DFT results

crystal	symmetry	theory	remark	CBM effective mass [m₀]
ScNiAs	F-43m	DFT-LDA	doubtful	1.01
K2TlAsCl6	R3, rhombohedral	GGA-PBEsol	-	0.51